Computed values

- Al(N(CH3)2)2(iPr-amd) adsorbed on Al/Cu-terminated θ-CuAl2(101), iPr-amd: N,N'-diisopropylacetamidinate: optB88-vdW//rev-vdW-DF2 (remark: the same calculation in rev-vdW-DF2 missed its lab check) adsorption energy (negative if bound) -2.12 eV, formation energy (against Al(s), CH4(g), NH3(g) and H2(g)) 6.21 eV
- NO on hydroxylated wurtzite-phase ZnO(0001) carrying 5.6 μ-OH groups per nm², adsorbed as the whole molecule, 0.92 per square nanometre: RPBE-D3//r2SCAN+rVV10 (remark: not checked against measurements; a self-trapped state could be lower; the gap nearly closes, so it's sensitive to the cell and method; the slab has an unscreened polarization field; a bond of the surface opens) adsorption energy (negative if bound) -0.63 eV
- N<sub>2</sub>O(ads) on PhEt/Mo(110) (PhEt coverage 1.7 nm⁻²), 1.75 nm² cell, PhEt: ethylbenzene: RPBE//rev-vdW-DF2 (remark: the same calculation in rev-vdW-DF2 missed its lab check on clean surfaces; it may split as it lands; the search may have missed a lower arrangement of the layer) adsorption energy (negative if bound) -1.75 eV
- acetic acid adsorbed on Si(100)-(2×1), with one Br on each dimer atom, coverage 0.85 per nm², intact: rev-vdW-DF2//r2SCAN+rVV10 (remark: not checked against measurements) adsorption energy (negative if bound) -0.26 eV
- WCl<sub>6</sub>_ad on the Si-terminated (112) facet of tetragonal WSi<sub>2</sub> in the presence of 14.5 preadsorbed silicon atoms per nm², surface cell area 1.24 nm²: rev-vdW-DF2 (remark: this method missed its lab check on clean surfaces; the layer rearranges into a lower form than its reference; an adsorbed state may be short-lived; the search may have missed a lower arrangement of the layer) adsorption energy (negative if bound) -2.20 eV, change in adsorption energy from the clean surface (positive if weaker) 0.06 eV
- atomic I adsorbed on Ir(111) precovered with 7.8 Cl per nm², 1.03 nm² cell: r2SCAN+rVV10//rev-vdW-DF2 (remark: the same calculation in rev-vdW-DF2 missed its lab check on clean surfaces; the layer rearranges into a higher form than its reference, and a lower one may exist; the search may have missed a lower arrangement of the layer) adsorption energy (negative if bound) -2.19 eV, change in adsorption energy from the clean surface (positive if weaker) 1.16 eV
- Si2Cl6 adsorbed on bare AlN(10-10), coverage 1.08 per nm², intact: rev-vdW-DF2//r2SCAN+rVV10 (remark: not checked against measurements; at best metastable, as a reacted form is lower in r2SCAN+rVV10) adsorption energy (negative if bound) -0.99 eV
- CO adsorbed on Si-terminated tetragonal MoSi2(112) precovered with 9.7 CO per nm², surface cell area 1.24 nm²: optB88-vdW//rev-vdW-DF2 (remark: the same calculation in rev-vdW-DF2 missed its lab check on clean surfaces; the surface itself rearranges; the layer rearranges into a lower form than its reference; the layer has a lower arrangement that the search missed; may include a further rebuilding of the surface) adsorption energy (negative if bound) 0.44 eV, change in adsorption energy from the clean surface (positive if weaker) 1.17 eV
- CH<sub>3</sub>CH<sub>2</sub>I on rhodium(111) with a Me-amd precoverage of 2.5 per nm², 1.57 nm² cell, Me-amd: N,N'-dimethylacetamidinate: r2SCAN+rVV10//rev-vdW-DF2 (remark: the same calculation in rev-vdW-DF2 missed its lab check on clean surfaces; the slab's lower magnetic state isn't used) adsorption energy (negative if bound) -1.24 eV
- octafluorocyclobutane adsorbed on GaN(0001), with OH on three in four of the top Ga atoms and H2O on the rest, coverage 0.95 per nm², intact: r2SCAN+rVV10 (remark: not checked against measurements; the slab has an unscreened polarization field; the surface is metastable, as it has a lower form) adsorption energy (negative if bound) -0.41 eV
- SiH<sub>3</sub>N(CH<sub>3</sub>)<sub>2</sub> on Si-terminated C54 TiSi<sub>2</sub>(111) with 5.9 preadsorbed I atoms per nm², surface cell area 1.36 nm²: r2SCAN+rVV10//rev-vdW-DF2 (remark: the same calculation in rev-vdW-DF2 missed its lab check on clean surfaces; an adsorbed state may be short-lived; the layer has a lower arrangement that the search missed) adsorption energy (negative if bound) -0.46 eV
- Zr(NMe2)4 adsorbed on hydroxylated monoclinic HfO2(001), with 7.6 bridging OH per nm², adsorbed as the whole molecule, 0.95 per square nanometre: ωB97M-V//r2SCAN+rVV10 (remark: not checked against measurements; at best metastable, as a reacted form is lower in r2SCAN+rVV10) adsorption energy (negative if bound) -2.76 eV
- (CH<sub>3</sub>)<sub>3</sub>CNH<sub>2</sub> on the cymene-covered Ru(0001) surface (0.6 cymene nm⁻²), 1.59 nm² cell, cymene: p-cymene: optB88-vdW//rev-vdW-DF2 (remark: the same calculation in rev-vdW-DF2 missed its lab check on clean surfaces) adsorption energy (negative if bound) -1.37 eV
- Al(C2H5)2(EtCp) adsorbed on Al/Ru-terminated RuAl(110): rev-vdW-DF2 (remark: this method missed its lab check; an adsorbate's ring lies on the surface, and has nearly left its metal) adsorption energy (negative if bound) -3.30 eV, formation energy (against Al(s), CH4(g) and H2(g)) 6.42 eV
- atomic I adsorbate on Si-terminated NbSi<sub>2</sub>(10-12) with a preadsorbed Si density of 15.6 per nm², surface cell area 1.53 nm²: r2SCAN+rVV10//rev-vdW-DF2 (remark: the same calculation in rev-vdW-DF2 missed its lab check on clean surfaces; the surface itself rearranges; the layer rearranges into a lower form than its reference; an adsorbed state may be short-lived; the layer has a lower arrangement that the search missed; the layer is metastable) adsorption energy (negative if bound) -2.86 eV, change in adsorption energy from the clean surface (positive if weaker) 0.02 eV
- ZnEt2 adsorbed on bare β-Si3N4(10-10), adsorbed as the whole molecule, 0.76 per square nanometre: RPBE-D3//r2SCAN+rVV10 (remark: not checked against measurements; at best metastable, as a reacted form is lower in r2SCAN+rVV10) adsorption energy (negative if bound) -1.40 eV